| crystal | space group | system | theory | remark | result |
|---|---|---|---|---|---|
| TaB2 | P6/mmm | Mn migration by the vacancy mechanism, on Ta's site, paired with a vacancy of Ta | RPBE on r²SCAN geometries | not checked against measurements | solute-vacancy binding energy (positive if they attract) -0.01 eV |
| S diffusion along the coincidence interface of Ir(111) with N-terminated wurtzite AlN(000-1) | - | 4:3 lattice match, 30° rotation, strains of 1% and 1% in AlN | RPBE | the same calculation in r2SCAN missed its lab check; an idealized interface | energy of the substitutional S above the most stable state of S there 0.28 eV; energy of the S interstitial or interstitialcy above the most stable state of S there 0.00 eV |